Calculated properties

one H atom on a free-standing graphene sheet with a 21.8° pentagon–heptagon tilt boundary, where the atom lands
functional: r2SCAN+rVV10
harmonic frequency of the adsorbate's highest mode (frozen substrate): 2761 cm^-1
2nd highest guest harmonic frequency in the rigid-sheet approximation: 1145 cm^-1
harmonic wavenumber ν̃ of the 3rd highest guest mode (rigid sheet): 1048 cm^-1

the product complex of the gas-phase ligand exchange TiH2CpCl + SiH4 → TiH3Cp + SiH3Cl, singlet
functional: ωB97X-D3(BJ)
S − ΣS(free reactants) at 298 K, 1 bar: -152.9 J/(mol K)
d(Ti–Si) of the additional bond between the reactants: 2.45 Å
Mayer bond order for the additional inter-reactant Ti-Si bond: 0.56
length of the shorter additional bond between the reactants (Ti-H): 1.96 Å
MBO(Ti–H) for the shorter additional inter-reactant bond: 0.24
length of the longer additional bond between the reactants (Ti-H): 1.99 Å

ligand-exchange reaction VCl₄ + Al(N(CH₃)₂)3 → V(N(CH₃)₂)Cl₃ + Al(N(CH₃)₂)2Cl in the gas phase
functional: ωB97X-D3(BJ)
distance between the newly bonded V and N atoms in the first product: 1.77 Å
Mayer bond order between the newly bonded V and N atoms in the first product: 1.28
Hirshfeld atomic charge of vanadium in product 1: 0.35 e
distance between the newly bonded Al and Cl atoms in the second product: 2.10 Å
Mayer bond order of the new Al-Cl bond in the second product: 1.13
Hirshfeld charge on Al in the second product: 0.57 e

non-crystalline In-Zn oxide of metal composition In:Zn = 2:1, O atom (bonded to 4 In; 3.00 Å from the defect) at an O vacancy with one H 3.7 Å away (charge -1; as H on metal; the missing O was bonded to 1 In and 2 Zn; the metals nearest to the vacant site are Zn at 1.7 Å, In at 1.8 Å, Zn at 1.8 Å, Zn at 3.0 Å and In at 3.4 Å)
functional: DFT-r2SCAN
remark: such values missed their lab check; a learned potential made the glass; it may ionize in a larger cell; metals trap two of the electrons, and in HSE06 such forms are almost never as stable as charge +1
C_Q (e²qQ/h) of ¹⁷O: -2.05 MHz
electric-field-gradient (EFG) asymmetry η: 0.84

amorphous indium gallium zinc oxide with an atomic ratio of In:Ga:Zn = 3:2:1, O atom (neighbours Ga at 1.86 Å (which has 4 O), In at 2.16 Å (5 O), In at 2.46 Å (6 O); 2.06 Å from the defect) at an O vacancy (charge +2; the missing O was bonded to 2 In and 1 Ga; nearest metals Ga at 2.1 Å, In at 2.4 Å, In at 2.4 Å, In at 3.5 Å and Ga at 3.7 Å), 1 eV broadening, energies calibrated against the measured ZnO peak
functional: r2SCAN with half a core hole
remark: not checked against measurements; a learned potential made the glass
X-ray absorption cross section at the single peak of the oxygen K edge: 1.19 Mb

H₂* + O* → OH* + H* on Mo₅Si₃ (110), Si-terminated surface
functional: r2SCAN+rVV10//rev-vdW-DF2
remark: not checked against measurements
reaction energy with each species adsorbed separately: -0.42 eV

elementary step CH₃CH(CH₃)OH* → CH₃C(CH₃)OH* + H* on CO-covered Ir(111) with 7.8 preadsorbed CO per nm², cell cross-section 1.03 nm^2
functional: r2SCAN+rVV10//rev-vdW-DF2
remark: the same calculation in rev-vdW-DF2 missed its lab check on clean surfaces' barriers; the barrier may be too high, as the path starts above the reactants' lowest state; the layer rearranges into a higher form than its reference, and a lower one may exist; the barrier may be too low, as DFT didn't follow the whole path; any barrier to entering the layer is left out
transition-state energy referenced to the vapor-phase reactant: -0.04 eV

reaction Ni(iPr-amd)2(g) + 2 SiH2I2(g) → NiSi2(s) + 2 CH3CH(CH3)NCHCH3(g) + 2 C2H2(g) + 2 HCN(g) + 3 H2(g) + 4 HI(g), iPr-amd: N,N'-diisopropylacetamidinate
functional: ωB97M(2) with measured sublimation enthalpies and rev-vdW-DF2's formation energy of the solid
remark: the same calculation in ωB97M-V missed its lab check
ΔH(298 K) of reaction: 9.41 eV

reaction SiF* → F* + Si* on Si-terminated tetragonal WSi2(112) precovered with 12.1 O per nm², cell cross-section 1.24 nm^2
functional: harmonic transition-state theory on RPBE//rev-vdW-DF2
remark: the surface itself rearranges; the layer rearranges into a higher form than its reference, and a lower one may exist; an adsorbed state may be short-lived; may include a further rebuilding of the surface
log10 k_fwd (s⁻¹) at 200 °C: 6.3
log10 k_fwd (s⁻¹) at 300 °C: 7.4
log10 k_fwd (s⁻¹) at 400 °C: 8.2

gas-phase ion-pair formation e⁻ + Mo(CO)5(NMe3) → Mo(CO)5⁻ + NMe3⁺ + e⁻
functional: r2SCAN-D4//ωB97X-D3(BJ)
remark: not checked against measurements
0 K thermochemical limit for the reaction: 6.65 eV

ZrN (space group Fm-3m), interstitial Br, most stable site, Br takes a site of N and pushes that atom out, Br next to 4 N and 6 Zr, host N displaced off the lattice sites, Br taken from HBr with release of H2
functional: r2SCAN+rVV10 on rescaled r2SCAN geometries
remark: not checked against measurements; the small cell strains the interstitial, raising its energy
solution energy without ZPE correction: 9.29 eV
solution energy including r2SCAN zero-point energy: 9.31 eV

amorphous In-Ga-Zn oxide (In:Ga:Zn = 2:3:1), O atom (bonded to 1 In and 2 Zn; 3.17 Å from the defect) at an O vacancy (charge 0; the missing O was bonded to 2 In and 2 Ga; nearest metals Ga at 1.7 Å, In at 1.9 Å, Ga at 2.6 Å, In at 2.7 Å and Ga at 3.6 Å)
functional: DFT-r2SCAN
remark: not checked against measurements; a learned potential made the glass; with the core hole its sign may differ
initial-state O 1s binding energy relative to the average for oxygen in the defect-free film: -0.58 eV
defect-induced initial-state shift in the O 1s binding energy of the same atom: 0.23 eV

lithium niobate (space group R3c, No. 161), brittle cleavage parallel to the (10-10) crystallographic plane, LiNbO3-type structure, a corrugated cut whose sides interlock by 0.24 Å, with O outermost on one side and Li and O on the other
functional: DFT-r2SCAN
remark: on a k-mesh that may miss the band edges
calculated band-gap energy at an unrelaxed cleavage opening of 0.15 Å: 3.82 eV
calculated band-gap energy at an unrelaxed cleavage opening of 0.3 Å: 3.33 eV
calculated band-gap energy at an unrelaxed cleavage opening of 0.45 Å: 2.81 eV
calculated band-gap energy at an unrelaxed cleavage opening of 0.55 Å: 2.48 eV
calculated band-gap energy at an unrelaxed cleavage opening of 0.6 Å: 2.32 eV
calculated band-gap energy at an unrelaxed cleavage opening of 0.8 Å: 1.75 eV

CH₃CH₂I(ads) → CH₃CHI(ads) + H(ads) on acetylacetonate-covered Mo(110) (2.3 ligands/nm²), 1.75 nm² cell, acac: acetylacetonate
functional: rev-vdW-DF2
remark: this method missed its lab check on clean surfaces' barriers; the layer has a lower arrangement that the search missed; the clean surface's value is doubtful; the clean surface's cell may differ in width
ΔETS relative to the clean surface (gas-phase reference for both): 1.08 eV

Cu(110) (clean surface), ordered monolayer of the amine C4H11N (R-NH2 → RNH2*, R = butyl), surface density 3.72 molecules per nm², 1 in each cell
functional: r2SCAN+rVV10 on rev-vdW-DF2 geometries
remark: not checked against measurements
substrate work function before coating: 4.55 eV

H₂* on Al/Ni-terminated NiAl(110) precovered with 4.3 N(CH₃)₂/nm², cell cross-section 0.94 nm^2
functional: r2SCAN+rVV10//rev-vdW-DF2
remark: the same calculation in rev-vdW-DF2 missed its lab check on clean surfaces
adsorption energy, with more negative values meaning stronger binding: -0.05 eV
ΔE_ads relative to the clean surface (positive = weaker adsorption): -0.02 eV

non-crystalline In-Ga oxide of metal composition In:Ga = 3:1, O atom (bonded to 3 In and 1 Ga; 3.17 Å from the defect) at an O vacancy (charge +2; the missing O was bonded to 3 In; nearest metals In at 2.5 Å, In at 2.6 Å, In at 2.9 Å, Ga at 3.1 Å and In at 3.2 Å)
functional: LAK on r2SCAN geometries
remark: such values missed their lab check; a learned potential made the glass; includes a lasting rearrangement of the glass
C_Q (e²qQ/h) of ¹⁷O: 2.22 MHz

molybdenum phosphide (space group P-6m2, No. 187), Os diffusing by the vacancy mechanism, substitutional on the Mo site, paired with V_Mo
functional: PBEsol on r2SCAN geometries
remark: not checked against measurements; a structure wasn't relaxed in its final electronic state; activation energies built on it missed their lab check
Em in the (001) plane: 4.13 eV
upper bound on the 3D migration barrier: 5.86 eV
highest saddle-point energy for solute jumps, relative to the most stable solute–vacancy pair: 3.00 eV

clean AlN(10-10) surface, reaction NH2N(CH3)2(g) → NH2* + N(CH3)2* (dissociative adsorption; NH2 goes to the N atom and N(CH3)2 to the Al atom) at two top atoms that face each other across a trough (bare Al and bare N), slab area 1.23 nm² per cell
functional: r2SCAN+rVV10
length of the new N-N bond in the product: 1.49 Å
final length of the N-Al bond formed in the reaction: 1.86 Å

β-Si3N4(0001) with 6.0 NH2 and 6.0 NH per nm², etch step (*N)2(*NH)Ge(NH2) + HCl(g) → (*N)2(*NH)GeCl + NH3(g) (HCl replacing NH2; Ge in place of the reacting Si atom), 1.50 nm² cell
functional: HSE06-D3(BJ)//r2SCAN+rVV10
remark: not checked against measurements
net energy change from isolated reactants to isolated products: -0.69 eV
reaction energy from separated reactants to adsorbed products: -0.95 eV
desorption energy of the gas-phase product: 0.26 eV

O-site vacancy in 2:1 Sn:Zn amorphous oxide (cation atomic ratio)
functional: HISS
remark: a learned potential made the glass; not checked against measurements; only 4 of 12 sites gave a value; in r2SCAN it would probably ionise first at most sites; a larger cell would probably lower r2SCAN's barrier at most sites
σ of the lowest one-hop vacancy barrier over sites, charge 0: 0.61 eV

inward O diffusion at the ε-TaN(10-11) surface with N termination, 9.5 at./nm² of adsorbed O (8 per simulation cell), surface-to-subsurface migration of the weakest-bound atom between its most stable sites, final depth up to 2.15 Å, others as surface spectators
functional: r2SCAN+rVV10 + harmonic transition-state theory on rescaled rev-vdW-DF2 geometries and vibrations
remark: not checked against measurements; the layer reconstructs the surface, and other reconstructions may be lower; metastable, as a structure with a displaced host atom lies lower; the highest saddle may be that of a move along the surface; the saddle leads to a state with a displaced host atom
base-10 logarithm of the rate constant in s⁻¹ at 200 °C: -12.5
base-10 logarithm of the rate constant in s⁻¹ at 300 °C: -8.0
base-10 logarithm of the rate constant in s⁻¹ at 400 °C: -4.8

platinum (space group Fm-3m, No. 225), F interstitial at the (1/2)⟨110⟩ dislocation of 60° character, b = 1/2⟨110⟩, ξ ∥ ⟨110⟩, (111) glide plane, defect repeated periodically every 8.3 Å along the line
functional: DFT-PBEsol
F nearest-neighbour distance at the dislocation core: 2.13 Å
Löwdin charge on F at the dislocation core: -0.52 e
distance r from the core center, most stable site: 3.0 Å
percentage excess in Voronoi volume at its preferred site in the pristine core: 4.6 %

zinc-blende GaP (space group F-43m), Ta on Ga's site, charge +2, atom: P with 1 Ta at 2.39 Å and 3 Ga at 2.44 Å, 2.4 Å from the defect
functional: DFT-r2SCAN
ground-state Bader charge of P: -0.93 e
change in P Bader charge relative to the perfect crystal: -0.13 e

vacancy-compensated Gd-doped Pca2₁ HfO₂, Gd on 6.25% of cation sites and vacancies on 1.56% of O sites, in-plane lattice fixed to the polar phase's (111) plane at +3% biaxial strain, most stable orientation of this phase, one Hf₃₀Gd₂O₆₃ special quasirandom structure
functional: DFT-r2SCAN
remark: not checked against measurements
ΔE relative to the polar Pca2_1 film: 0.0 meV per formula unit

an O vacancy with added N near the interface of monoclinic HfO2(001) on amorphous SiO2, 1.5 Å into the monoclinic HfO2 from interface 1
functional: DFT-HSE06
remark: one site in one model; not checked against measurements
binding energy Eb referenced to an isolated N atom, positive for a bound state, with the defect charge unchanged at 0: 6.47 eV
binding energy Eb referenced to an isolated N atom, positive for a bound state, with the defect charge unchanged at -1: 9.70 eV
binding energy (positive if bound) relative to a free N atom (Fermi level at the CBM of monoclinic HfO2): 9.70 eV

Rh(111) surface under thermal ALD of Rh with [RhCl(CO)₂]2 and HCHO supplied in turn, doses: 10 Pa for 2 s then 100 Pa for 10 s, with 5 s purges
functional: a mean-field microkinetic model on rev-vdW-DF2 (worse than guessing on published processes)
remark: this model missed its lab check; the model has no sink for the precursor's carbon, so any that stays limits growth; no growth of Rh; that may be false, as this functional puts deposition too far uphill
net GPC (Rh, 100 °C): 0.059 atoms/nm²

HO₂⁻-induced In–O scission in In(OH)₂(H₂O)-OIn(OH)₂(H₂O) (a cluster mimicking In₂O₃) in aqueous medium via a pathway that preserves the reagent's O–O bond, 3 added explicit waters, c(etchant) = 1 mol/L, via initial addition of the new group to the metal
functional: B3LYP-D4/C-PCM
remark: this method missed its lab check; the metal has fewer neighbors than in many solids, so may react far more easily than its film; the metal may hold too few waters; ωB97M-V's barriers on metals are below measured ones; forms with a further bridge, which can be much lower, were left out
ΔG(lower → upper point) at T = 25 °C using the barrier-determining pair from ωB97M-V: 30.1 kJ/mol

a-SiO₂ with 2.1 OSiMe3/nm² and 2.1 OH/nm², Hf atom (in C4H13HfO4; bonded to 4 O, and to 2 O of the surface) of reacted Hf(OMe)4 (turned into C4H13HfO4 (with H from the slab, on O)), at a coverage of 0.69/nm²
functional: r2SCAN on r2SCAN+rVV10 geometries
remark: one small patch, and a learned potential made the glass; the surface is metastable, as it has a lower form; other products may be lower
Bader charge on Hf in the ground state: 2.62 e
atoms-in-molecules (AIM) charge on Hf with the core vacancy present and its charge counted: 2.78 e
ΔN_Bader of the adsorbate (core-hole state minus ground state, overestimates charge transfer): 0.23

wurtzite GaN (space group P63mc), Cr on Ga's site, neutral, 3 unpaired electrons, 1e20 defects/cm³
functional: HSE06 (partly with r2SCAN force constants) + T-matrix and Boltzmann transport
remark: the same calculation in r2SCAN missed its lab check; leaves out scattering by the defect's spin or reorientation; from a small supercell, whose images affect the defect strongly; the force constants are rough
300 K lattice thermal conductivity k⊥c: 129 W/(m K)
c-axis lattice thermal conductivity κL at 300 K: 141 W/(m K)

nickel monosilicide (space group Pnma, No. 62), Oᵢ defect, ground-state site, O source gas: O₂
functional: r2SCAN+rVV10 on rescaled r2SCAN geometries
remark: not checked against measurements
solution energy without ZPE correction: -0.06 eV
solution energy including r2SCAN zero-point energy: -0.02 eV

clean Si(100)-p(2×2) (buckled dimers) + 13.5 F/nm², one impact of a neutral 25 eV H atom, incident normal to the surface, aimed at a point 0.1 Å from the highest Si atom, on a line 1.30 Å from F 0.8 Å above the top and 1.50 Å from F 0.6 Å above the top, slab at 0 K, depths below the host's highest atom, with negative values above it
functional: r2SCAN molecular dynamics
remark: the pseudopotentials make the closest collision's repulsion too low; one trajectory, not a mean
depth of the incident particle at 5.7 fs: -1.16 Å
depth of the incident particle at 6.7 fs: -1.79 Å
depth of the incident particle at 7.7 fs: -2.41 Å
depth of the incident particle at 8.6 fs: -3.02 Å